First-principles data

RPBE ΔSCF on r²SCAN+rVV10 geometries predicts that a surface W atom (bonded to 10 W, and to O of the adsorbate; 0.1 Å above the adsorbate-free surface's top heavy atom; one of 2 alike) beside intact adsorbed CO2 on bare W(110) surface (coverage 0.88 per nm²) (remark: its lab check passed, but had no case like this; at best metastable, as a reacted form is lower) has a core-level W 4f7/2 binding energy (from the Fermi level, calibrated to one measured line) of 31.38 eV and a core-level W 4f7/2 binding-energy shift (relative to the substrate's own line) of -0.01 eV.

GGA-PBEsol predicts that zinc- and titanium-codoped wurtzite GaN, with 25% and 25% of cation sites occupied, respectively (stress-free, one quasi-random Ga24Zn12Ti12N48 cell) (remark: the same calculation in r2SCAN+rVV10 missed its lab check) has an optical permittivity perpendicular to c of 7.15 and an optical permittivity along c of 7.41.

r²SCAN with HSE06 band edges gives substitutional gold on the gallium site (AuGa) in corundum-type gallium(III) oxide (with the pure elements as reservoirs) (remark: not checked against measurements) a formation energy with Fermi level in mid gap of 6.84 eV and a most stable charge with Fermi level in mid gap of 1 e.

DLPNO-CCSD(T)/CBS//B3LYP-D4 plus ωB97M-V/SMD solvation predicts that the H3O⁺-assisted cleavage of the Si-N bond in SiH2(NH2)-NHSiH3 (a model cluster for hydrogen-rich silicon nitride or polysilazane) by aqueous HF (3 further explicit waters, etchant at 1 mol/L, its parts already together, associative path) (remark: this method missed its lab check; no saddle was found, so a constrained structure stands in for it) has a Gibbs energy of the first transition state relative to the separated reactants (Si-O forms, 25 °C) of -14.4 kJ/mol and a Gibbs energy of the fifth transition state relative to the separated reactants (Si-N breaks, 25 °C) of -73.6 kJ/mol.

r²SCAN+rVV10//rev-vdW-DF2 gives the reaction CoCp(CO)* → Co(CO)* + (Cp)* on Si-terminated CoSi2(111) (remark: this method puts whole depositions too far uphill) a reaction energy (each species adsorbed separately) of -0.48 eV.

r²SCAN+rVV10 gives wurtzite-structure GaN with 33.3% of its cation sites occupied by Lu ((0001) film at -1% biaxial strain, one quasi-random Ga32Lu16N48 cell, single domain) (remark: not checked against measurements) a piezoelectric constant e33 of 1.45 C/m², a piezoelectric constant e31 of -0.60 C/m², a piezoelectric constant e15 of -0.36 C/m² and a piezoelectric constant e31,f of a clamped film of -1.34 C/m².

optB88-vdW//rev-vdW-DF2 gives BHN(CH3)2* → BN(CH3)2* + H* on Mo(111) (remark: the same calculation in rev-vdW-DF2 missed its lab check) an activation barrier from the adsorbed reactant of 0.25 eV.

PBEsol ΔSCF on r²SCAN+rVV10 geometries gives a surface In atom (bonded to 4 O, and to Cl of the adsorbate; 0.8 Å below the adsorbate-free surface's top heavy atom) beside the adsorbed product of the step HfCl4 → HfCl3* + Cl* on (111)-oriented bixbyite In2O3 with a bare surface (coverage 0.56 per nm²) (remark: its lab check passed, but had no case like this; the product may have lower forms) a core-level In 3d5/2 binding-energy shift (relative to the substrate's own line) of 0.35 eV.

transition-state theory on r²SCAN+rVV10 predicts that the reaction B-O + HF → B-F + H-O of one molecule with one B-O bond in borophosphosilicate glass with three B and two P to 14 Si (modelled as Si28B6P4O75) (at one 1.36 Å bond picked as typical, with the attacked B bonded to 3 O, and the leaving O to 1 B and 1 Si at an angle of 127° to the bond) (remark: not checked against measurements; the glass is a bond-switching model; the attacked bond doesn't fully break; no tunnelling or back reaction) has a log10 of the prefactor in s⁻¹ (including the zero-point term, 25 °C) of 13.6, a log10 of the rate constant in s⁻¹ (once the molecule is beside the bond, 400 °C) of 0.9, a log10 of the rate per bond in s⁻¹ (in equilibrium with the gas at 1 bar, 400 °C) of -0.9, a log10 of the prefactor in s⁻¹ (including the zero-point term, 400 °C) of 12.7, a log10 of the rate constant in s⁻¹ (once the molecule is beside the bond, 900 °C) of 5.7 and a log10 of the rate per bond in s⁻¹ (in equilibrium with the gas at 1 bar, 900 °C) of 2.0.

PBEsol ΔSCF on r²SCAN+rVV10 geometries gives a surface Ir atom (bonded to 9 Ir, and to N of the adsorbate; 0.2 Å above the adsorbate-free surface's top heavy atom) beside reacted ZrCp(NMe2)3 (split into C9H17N2Zr (on Ir) and C2H6N (on Ir)) on bare Ir(111) surface (coverage 0.98 per nm²) (remark: its lab check passed, but had no case like this; other products may be lower) a core-level Ir 4f7/2 binding energy (from the Fermi level, calibrated to one measured line) of 60.91 eV and a core-level Ir 4f7/2 binding-energy shift (relative to the substrate's own line) of 0.11 eV.

HSE06 on r²SCAN geometries predicts that an O atom (bonded to 1 In, 1 Ga and 2 Zn; 2.78 Å from the defect) at an O vacancy (charge 0; the missing O was bonded to 1 In, 1 Ga and 1 Zn; nearest metals In at 1.1 Å, Zn at 1.8 Å, Ga at 2.9 Å, Zn at 3.1 Å and Zn at 3.3 Å) in amorphous In-Ga-Zn-O (In:Ga:Zn = 1:1:4) (remark: such values missed their lab check; a learned potential made the glass) has a quadrupole coupling C_Q of ¹⁷O of -2.24 MHz.

harmonic transition-state theory on RPBE//rev-vdW-DF2 predicts that the reaction Ta((CH3)3CN)(NH3)* → Ta((CH3)3CNH)(NH2)* on N-terminated ε-TaN(10-11) (remark: a much lower path may exist) has a log10 of the forward rate constant in s⁻¹ (200 °C) of 6.3, a log10 of the forward rate constant in s⁻¹ (300 °C) of 7.4, a log10 of the forward rate constant in s⁻¹ (400 °C) of 8.2 and a log10 of the backward rate constant in s⁻¹ (300 °C) of 3.2.